{"compound": "reduced-density amorphous InGaZnO4 (ρ = 5.53 g cm⁻³)", "system": "In atom (bonded to 6 O at 2.05 to 2.32 Å), quenched sample no. 3, free of defects", "method": "HSE06 on r2SCAN geometries", "remark": "such values missed their lab check, which had only other elements; a learned potential made the glass", "quadrupole coupling C_Q of ¹¹⁵In [MHz]": 237}
{"compound": "GaEt3 adsorbed on α-cristobalite SiO2(101) with 4.9 single silanols per nm²", "system": "non-dissociative adsorption, θ = 0.61 nm⁻²", "method": "RPBE-D3//r2SCAN+rVV10", "remark": "the same calculation in r2SCAN+rVV10 missed its lab check", "adsorption energy (negative if bound) [eV]": -0.76}